Simulation summary

| compound | symmetry | method | volume [Å³/atom] |
|---|---|---|---|
| rhombohedral Mn2Pd4AlSn | R-3m | r2SCAN | 15.4 |
| orthorhombic Th3Ga4 | Immm | r2SCAN | 24.4 |
| In2GeTe | I-42d | r2SCAN | 32.7 |
| Ba4Nb2O9 | P-6 | r2SCAN | 17.4 |
| KSnP | P63mc | r2SCAN+rVV10 | 29.0 |
| orthorhombic InAlN2 | Pna2_1 | r2SCAN | 12.7 |
| orthorhombic BaAg3In3 | Pmmn | r2SCAN+rVV10 | 24.2 |
| hexagonal Y3Pd2Au3 | P-62m | r2SCAN+rVV10 | 20.9 |